Computed values

1. gas-phase dissociation BuPO3H2⁻ → nBu + PO(OH)2⁻, parent molecule: butylphosphonic acid: ωB97M-V//ωB97X-D3(BJ) (remark: not checked against measurements; more diffuse functions might bind the anion more; the ion is at best metastable) dissociation energy at 0 K 1.08 eV
2. decomposition of the TiBr adsorbate to Ti and Br adatoms on aluminum-terminated Al3Ti(110): RPBE//rev-vdW-DF2 (remark: this method puts whole depositions too far uphill; the program warned about an electronic state) reaction energy (each species adsorbed separately) 1.00 eV
3. gas-phase dissociative ionization e⁻ + GeCl3(NMe2) → GeCl3 + NMe2⁺ + 2 e⁻: ωB97M-V//ωB97X-D3(BJ) (remark: not checked against measurements; a ground state's spin is unsure; the ion is taken intact, though it has a lower isomer) thermochemical threshold energy at 0 K 11.87 eV
4. TiN(111) ending in a complete oxygen layer at the would-be nitrogen sites, with every third O atom bonded to H, pyridine adsorbed, 0.93 nm² supercell, gas pressure 10 Pa: transition-state theory on r²SCAN+rVV10 (remark: not checked against measurements) log10 of the equilibrium fractional coverage by the intact molecule, ignoring reactions (250 °C) -4.9
5. Li2PdGa (F-43m): PBEsol (remark: not checked against measurements) product ρλ of resistivity and mean free path (constant mean free path) 8.16 ×10⁻¹⁶ Ω m²
6. reaction HCl* → Cl* + H* on Si/Ti-terminated C54-TiSi2(131) (axes a < b < c): harmonic transition-state theory on r²SCAN+rVV10//rev-vdW-DF2 (remark: the same calculation in rev-vdW-DF2 missed its lab check on barriers; probably too high; no saddle, as the path falls straight to the products; a reactant or product has no intact minimum) log10 of the backward rate constant in s⁻¹ (300 °C, per site at unit coverages) 0.4
7. gas-phase protolysis Al(N(CH3)2)3 + HI → Al(N(CH3)2)2I + HN(CH3)2: PBE0-D3(BJ)//ωB97X-D3(BJ) reaction enthalpy at 298 K -75.2 kJ/mol
8. atomic silicon adsorbed on the Al–Sc-terminated (111) surface of Al3Sc, Si coverage 1.1 atoms/nm², lowest-energy site: rev-vdW-DF2 (remark: this method missed its lab check on pure metals) adsorption energy (Si taken from solid Si, negative if exothermic) -0.24 eV
9. amorphous phase of In-Ga-Zn-O with 1:1:2 cation stoichiometry, O atom (bonded to 2 Ga and 1 Zn at 1.83 to 2.00 Å), quenched, defect-free, sample ID 3: HSE06 on r²SCAN geometries (remark: such values missed their lab check; a learned potential made the glass) quadrupole coupling C_Q of ¹⁷O 6.23 MHz
10. Ti8C5 (R-3m): rev-vdW-DF2 highest phonon frequency, without LO-TO splitting 692 cm-1, zero-point energy 0.073 eV/atom, vibrational entropy at 298 K per mole of formula units 202.5 J/(mol K)
11. SiH2I2 adsorbed on a free monolayer of MoS2, coverage 0.72 per nm², intact: RPBE-D3//r²SCAN+rVV10 (remark: not checked against measurements) adsorption energy (negative if bound) -0.51 eV
12. RhAl (CsCl prototype), Σ5 (310)[001] symmetric tilt GB, Al on Rh site, antisite coverage of 1 atom per 0.84 nm²: r2SCAN (remark: not checked against measurements) Rice-Wang change in the work of separation per antisite atom (negative if embrittling) (antisite atom at its most stable site on either fracture surface) -1.96 eV, change in the work of separation per area (antisite atom at its most stable site on either fracture surface) -0.37 J/m², free-surface segregation energy from a substitutional site in bulk RhAl (negative if bound) (antisite atom at its most stable site on either fracture surface) -3.98 eV
13. amorphous In-Ga-Zn oxide (In:Ga:Zn = 1:2:1), O atom (bonded to 3 In; to 4 In without the defect; 3.20 Å from the defect) at an O vacancy holding one H (charge +1; as H on metal; the missing O was bonded to 3 In and 1 Ga; nearest metals In at 1.9 Å, In at 2.5 Å, In at 2.6 Å, Ga at 2.7 Å and Zn at 3.0 Å): LAK on r²SCAN geometries (remark: such values missed their lab check; a learned potential made the glass; includes a lasting rearrangement of the glass) quadrupole coupling C_Q of ¹⁷O 2.82 MHz
14. IrCl(CO)3 adsorbed on Si-terminated IrSi(011) (axes b < a < c): rev-vdW-DF2 (remark: this method missed its lab check; some starts fell apart, so it may be short-lived) adsorption energy (negative if bound) -2.97 eV, formation energy (against Ir(s), CH4(g), H2O(g), HCl(g) and H2(g)) 3.36 eV
15. the reaction RhH(PF3)* → Rh(PF3)* + H* on Si-terminated MnP-type RhSi(011) (axes b < a < c): RPBE//rev-vdW-DF2 (remark: this method puts whole depositions too far uphill) reaction energy (each species adsorbed separately) 0.14 eV
16. rs-Al0.75Sc0.25N with 18.8% Zr and 6.25% charge-compensating vacancies on the cation sites, cell and ions relaxed to zero stress, single Al24Sc12Zr9N48 SQS cell: r2SCAN (remark: not checked against measurements) lattice constant a 4.315 Å
17. solid-phase Al2Br6, crystalline molecular solid, P21/c symmetry, primitive-cell Z = 2: r²SCAN+rVV10//rev-vdW-DF2 (remark: the same calculation in rev-vdW-DF2 missed its lab check on differences between like compounds; melting and decomposition are ignored; a very soft mode may overstate the entropy and pressure) log10 of the vapor pressure in Pa (25 °C) 0.3, log10 of the vapor pressure in Pa (50 °C) 1.5, log10 of the vapor pressure in Pa (100 °C) 3.3, log10 of the vapor pressure in Pa (150 °C) 4.7, sublimation temperature at a vapor pressure of 1 Torr 339 K
18. hydrolytic cleavage of Ge–H by liquid water in the GeH(SiH3)F–H cluster representing SiGe, associative pathway in pure water, 3 extra explicit H2O: DLPNO-CCSD(T)/CBS//B3LYP-D4 plus ωB97M-V/SMD solvation (remark: this method missed its lab check; no saddle was found, so a constrained structure stands in for it) Gibbs energy of the first transition state relative to the separated reactants (Ge-O forms, 25 °C) 25.1 kJ/mol
19. gas-phase dissociation SiMe(OMe) → Si(OMe) + CH3: ωB97M-V//ωB97X-D3(BJ) (remark: not checked against measurements) bond dissociation energy at 0 K 3.23 eV
20. wurtzite AlN with 8.33% B on the cation sublattice, (0001) epitaxial film, biaxial strain of -3%, alloy modelled by one Al44B4N48 SQS, spatially uniform P reversal passing through hexagonal BN-like layers: HSE06 on r²SCAN+rVV10 geometries calculated band gap (at the transition state) 5.1 eV
21. gas-phase dissociative electron attachment e⁻ + Nb(NtBu)(OH) → Nb(NtBu)⁻ + OH: PBE0-D3(BJ)//ωB97X-D3(BJ) (remark: not checked against measurements; a ground state's spin is unsure) thermochemical threshold energy at 0 K 3.93 eV
22. substitutional tungsten on an tantalum site in a-Ru50Ta50, arithmetic mean over sites: PBEsol on r²SCAN geometries (remark: the same calculation in r2SCAN missed its lab check; a learned potential made the glass; only 1 site gave a value; sites were chosen for an easy hop of the host's atom) activation energy of the vacancy hop relative to Ta's own (barrier difference less binding) 0.14 eV
23. CoAl growth by thermal ALD on mixed Al/Co-terminated CoAl(110) with the pulse sequence Co(C5H5)(CO)2–Al(CH3)3–H2, doses: 10 Pa for 2 s then 100 Pa for 10 s then 100 Pa for 10 s, with 5 s purges: a mean-field microkinetic model on rev-vdW-DF2 (worse than guessing on published processes) (remark: this model missed its lab check; the model has no sink for the precursor's carbon, so any that stays limits growth; self-limited growth, with solid C favoured) net Al growth per cycle (400 °C) 2.1 atoms/nm², net Co growth per cycle (400 °C) 1.7 atoms/nm²
24. freestanding HfO2 membrane with (112) faces and 8 cation layers, derived from the tetragonal P42/nmc polymorph, hkl in the 3.6 × 3.6 × 5.2 Å cell setting, 3 NH3/36 Å² adsorbed on each face: r²SCAN+rVV10 (remark: not checked against measurements; the film left that phase as it relaxed, and what it became depends on the search) effective coordination number in cation layer 1 (counted from the surface, mean of both faces) 6.4, effective coordination number in cation layer 2 (counted from the surface, mean of both faces) 6.7, effective coordination number in cation layer 3 (counted from the surface, mean of both faces) 6.8, effective coordination number in cation layer 4 (counted from the surface, mean of both faces) 6.8